Calculated properties

| crystal | symmetry | case | method | remark | result | experimental value |
|---|---|---|---|---|---|---|
| Mg2SnGeO6 | R3 | substitutional indium impurity at the germanium site (In_Ge), 1 in 4 | PBEsol+D3 | - | total magnetization of the cell 1 μB; largest local magnetic moment (spin contribution) 0.099 μB | - |
| Si2CGe (11-20) | R3m | 3.6 Å film | PW91 | - | CBM depth below vacuum 4.04 eV | - |
| Li2CuAgS2 | P-4m2 | - | PBEsol+D3 | - | atomic volume 15.3 Å³ per atom | - |
| rutile-type zirconium oxide (001) | P4_2/mnm | 4.8 Å film | PBE | doubtful: it includes the strain energy of another functional's geometry | γ_surf 2.05 J/m² | ZrO2 (amorphous): mean surface energy 0.5 J/m² (surface in air, drop solution calorimetry) |
| Lu4O3S3 | Pm | - | PBEsol | - | electron effective mass m* 0.71 m_e | - |
| Pd2Ni2SiGe3 | Pm | substitutional manganese impurity at the nickel site (Mn_Ni) (next to 4 Ge, 4 Pd and 2 Si), under +3% of biaxial strain in the (001) plane (on the ordered crystal's own axes), 12.5% Mn | PBEsol | - | DOS within ~0.4 eV of EF 0.343 states/eV per atom; spin polarisation in the vicinity of the Fermi level -10.09 %; total magnetization of the cell 1.688 μB; largest local magnetic moment (spin contribution) 1.889 μB | - |
| Hf3ZrCN | Amm2 | - | PBE | doubtful: it includes the strain energy of another functional's geometry | ΔHf -1.02 eV per atom | - |
| AlBN2 | Pmc21 | Pb substituting for Al, 1 in 8 | PBEsol | - | total magnetization of the cell 0.991 μB; largest local magnetic moment (spin contribution) 0.172 μB | - |
| Bi2Sb2Se3Te3 | - | sheet | LDA | doubtful | ionization potential (IP) 6.00 eV | - |
| wurtzite aluminium arsenide (10-10) | - | 17.4 Å film | PBEsol | - | CBM depth below vacuum 3.88 eV | AlAs (zincblende, F-43m): electron affinity 3.51 eV (298 K) |
| Ge2HfSi3N8 | Pm | - | PBE | doubtful | mh* (harmonic average over directions) 1.349 m_e | - |
| BiSbS2I2 | Pmc21 | sheet, 2 layers | PBE+D3(BJ) | - | cleavage energy Ecl 0.60 J/m² | - |